First-principles data

Crystal & Symmetry & Case & Method & Result \\
\hline
alpha-Ta5Si3 & I4/mcm & wavelength: 633, thickness: 10 & r²SCAN & lowest plasma energy E$_p$ over electric-field directions 3.96 eV; ratio of the two largest principal plasma energies (smaller/larger) 0.96; 633 nm reflectivity 53 %; plasmonic quality factor −ε$_1$/ε$_2$ at 633 nm 0.00; lightness index L* 77; a* 0.00 \\
Na4Li2GeSbS2 & P42/mcm & - & r²SCAN & lowest plasma energy E$_p$ over electric-field directions 0.07 eV; ratio of the two largest principal plasma energies (smaller/larger) 1; solar absorptance α$_s$ (flat surface) 52 %; daylight transmittance at a film thickness of 10 nm 71 %; plasmonic quality factor −ε$_1$/ε$_2$ at 633 nm 0.47; 633 nm reflectivity 49 % \\
Mo$_4$O$_9$F$_3$ & #146 & wavelength: 555, thickness: 200 & r²SCAN & lowest plasma energy E$_p$ over electric-field directions 3.90 eV; ratio of the two largest principal plasma energies (smaller/larger) 0.92; 555 nm reflectivity 9 %; plasmonic quality factor −ε$_1$/ε$_2$ at 555 nm 0.00; lightness index L* 42; a* 28 \\
LiMg$_2$SbP & #71 & - & r²SCAN & lowest plasma energy E$_p$ over electric-field directions 0.14 eV; ratio of the two largest principal plasma energies (smaller/larger) 0.48; solar absorptance α$_s$ (flat surface) 62 %; plasmonic quality factor −ε$_1$/ε$_2$ at 1064 nm 1.05; 1064 nm reflectivity 39 %; reflectance contrast between polarisations at 1064 nm 85 points \\
HfTa$_6$O$_{12}$ & #44 & wavelength: 555, thickness: 200 & r²SCAN & lowest plasma energy E$_p$ over electric-field directions 1.35 eV; ratio of the two largest principal plasma energies (smaller/larger) 0.85; 555 nm reflectivity 23 %; plasmonic quality factor −ε$_1$/ε$_2$ at 555 nm 0.00; lightness index L* 56; a* 1 \\
Cu$_3$Ge$_{15}$O$_{26}$ & #6 & wavelength: 555, thickness: 200 & r²SCAN & lowest plasma energy E$_p$ over electric-field directions 0.66 eV; ratio of the two largest principal plasma energies (smaller/larger) 0.70; 555 nm reflectivity 15 %; plasmonic quality factor −ε$_1$/ε$_2$ at 555 nm 0.00; lightness index L* 47; a* 9 \\
Sr$_7$LaTa$_6$V$_2$O$_{24}$ & #155 & wavelength: 555, thickness: 200 & r²SCAN & lowest plasma energy E$_p$ over electric-field directions 2.16 eV; ratio of the two largest principal plasma energies (smaller/larger) 1; optical transmission window width above the lowest-energy plasmon 0.05 eV; 555 nm reflectivity 10 %; plasmonic quality factor −ε$_1$/ε$_2$ at 555 nm 0.00; lightness index L* 41 \\
Ca2YN2 & R-3m & - & r2SCAN+rVV10 & lowest plasma energy E$_p$ over electric-field directions 0.42 eV; ratio of the two largest principal plasma energies (smaller/larger) 1; solar absorptance α$_s$ (flat surface) 72 %; daylight transmittance at a film thickness of 10 nm 65 %; plasmonic quality factor −ε$_1$/ε$_2$ at 1064 nm 0.00; 1064 nm reflectivity 22 % \\
La$_3$B$_{15}$H$_2$ & #139 & - & r²SCAN & lowest plasma energy E$_p$ over electric-field directions 1.41 eV; ratio of the two largest principal plasma energies (smaller/larger) 1; solar absorptance α$_s$ (flat surface) 48 %; daylight transmittance at a film thickness of 10 nm 65 %; plasmonic quality factor −ε$_1$/ε$_2$ at 633 nm 0.00; 633 nm reflectivity 14 % \\
RbB$_4$N$_4$ & #187 & - & r2SCAN+rVV10 & lowest plasma energy E$_p$ over electric-field directions 0.24 eV; ratio of the two largest principal plasma energies (smaller/larger) 1; solar absorptance α$_s$ (flat surface) 56 %; daylight transmittance at a film thickness of 10 nm 97 %; plasmonic quality factor −ε$_1$/ε$_2$ at 1550 nm 0.00; 1550 nm reflectivity 79 % \\
Ag$_8$BrCl & #129 & - & r²SCAN & lowest plasma energy E$_p$ over electric-field directions 0.48 eV; ratio of the two largest principal plasma energies (smaller/larger) 1; solar absorptance α$_s$ (flat surface) 28 %; daylight transmittance at a film thickness of 10 nm 65 %; plasmonic quality factor −ε$_1$/ε$_2$ at 633 nm 2.39; 633 nm reflectivity 78 % \\
TiNiPt$_2$ & #123 & wavelength: 633, thickness: 10 & r²SCAN & lowest plasma energy E$_p$ over electric-field directions 2.41 eV; ratio of the two largest principal plasma energies (smaller/larger) 1; 633 nm reflectivity 63 %; plasmonic quality factor −ε$_1$/ε$_2$ at 633 nm 0.00; lightness index L* 84; a* -1 \\
Rb$_3$Cu$_5$Se$_5$ & #129 & - & r2SCAN+rVV10 & lowest plasma energy E$_p$ over electric-field directions 0.26 eV; ratio of the two largest principal plasma energies (smaller/larger) 1; solar absorptance α$_s$ (flat surface) 73 %; daylight transmittance at a film thickness of 10 nm 72 %; plasmonic quality factor −ε$_1$/ε$_2$ at 633 nm 0.00; 633 nm reflectivity 19 % \\
BSb$_3$N & #150 & wavelength: 633, thickness: 10 & r²SCAN & lowest plasma energy E$_p$ over electric-field directions 0.02 eV; ratio of the two largest principal plasma energies (smaller/larger) 1; 633 nm reflectivity 77 %; plasmonic quality factor −ε$_1$/ε$_2$ at 633 nm 1.09; lightness index L* 89; a* -1 \\
Cu$_5$S$_2$Cl$_3$ & #156 & - & r²SCAN & lowest plasma energy E$_p$ over electric-field directions 0.24 eV; ratio of the two largest principal plasma energies (smaller/larger) 1; solar absorptance α$_s$ (flat surface) 64 %; daylight transmittance at a film thickness of 200 nm 20 %; plasmonic quality factor −ε$_1$/ε$_2$ at 555 nm 0.00; 555 nm reflectivity 6 % \\
hexagonal PrAu3In2 & P6_3/mmc & wavelength: 633, thickness: 10 & GGA-PBEsol & lowest plasma energy E$_p$ over electric-field directions 2.60 eV; ratio of the two largest principal plasma energies (smaller/larger) 1; 633 nm reflectivity 71 %; plasmonic quality factor −ε$_1$/ε$_2$ at 633 nm 0.62; lightness index L* 87; a* 0.00 \\
ZnIn5Sn2O12 & I212121 & - & r²SCAN & lowest plasma energy E$_p$ over electric-field directions 2.46 eV; ratio of the two largest principal plasma energies (smaller/larger) 0.87; solar absorptance α$_s$ (flat surface) 68 %; daylight transmittance at a film thickness of 10 nm 98 %; plasmonic quality factor −ε$_1$/ε$_2$ at 633 nm 0.00; 633 nm reflectivity 2 % \\
CsBa4SrTa3Nb3O18 & Pmm2 & - & r²SCAN & lowest plasma energy E$_p$ over electric-field directions 3.55 eV; ratio of the two largest principal plasma energies (smaller/larger) 0.93; solar absorptance α$_s$ (flat surface) 45 %; daylight transmittance at a film thickness of 10 nm 97 %; plasmonic quality factor −ε$_1$/ε$_2$ at 633 nm 1.60; 633 nm reflectivity 58 % \\
Ba$_2$Pd & #141 & wavelength: 633, thickness: 10 & GGA-PBEsol & lowest plasma energy E$_p$ over electric-field directions 2.23 eV; ratio of the two largest principal plasma energies (smaller/larger) 0.92; 633 nm reflectivity 46 %; plasmonic quality factor −ε$_1$/ε$_2$ at 633 nm 0.19; lightness index L* 74; a* -3 \\
Sc$_3$HfN$_4$ & #65 & wavelength: 633, thickness: 10 & r²SCAN & lowest plasma energy E$_p$ over electric-field directions 5.05 eV; ratio of the two largest principal plasma energies (smaller/larger) 1; optical transmission window width above the lowest-energy plasmon 0.86 eV; 633 nm reflectivity 1 %; plasmonic quality factor −ε$_1$/ε$_2$ at 633 nm 0.00; lightness index L* 34 \\
BaAuO$_2$ & #123 & - & r²SCAN & lowest plasma energy E$_p$ over electric-field directions 0.34 eV; ratio of the two largest principal plasma energies (smaller/larger) 1; solar absorptance α$_s$ (flat surface) 50 %; daylight transmittance at a film thickness of 10 nm 85 %; plasmonic quality factor −ε$_1$/ε$_2$ at 633 nm 0.00; 633 nm reflectivity 50 % \\
Sr$_6$NiIn$_2$ & #189 & wavelength: 633, thickness: 10 & GGA-PBEsol & lowest plasma energy E$_p$ over electric-field directions 1.53 eV; ratio of the two largest principal plasma energies (smaller/larger) 0.60; 633 nm reflectivity 58 %; plasmonic quality factor −ε$_1$/ε$_2$ at 633 nm 0.56; lightness index L* 80; a* 1 \\
Sc$_3$S$_4$ & #139 & - & r²SCAN & lowest plasma energy E$_p$ over electric-field directions 3.15 eV; ratio of the two largest principal plasma energies (smaller/larger) 1; solar absorptance α$_s$ (flat surface) 66 %; plasmonic quality factor −ε$_1$/ε$_2$ at 1064 nm 1.58; 1064 nm reflectivity 51 %; reflectance contrast between polarisations at 1064 nm 71 points \\
Ta$_2$Zn$_3$Al$_{14}$Ge & #166 & wavelength: 633, thickness: 10 & GGA-PBEsol & lowest plasma energy E$_p$ over electric-field directions 3.00 eV; ratio of the two largest principal plasma energies (smaller/larger) 1; 633 nm reflectivity 85 %; plasmonic quality factor −ε$_1$/ε$_2$ at 633 nm 1.53; lightness index L* 93; a* 0.00 \\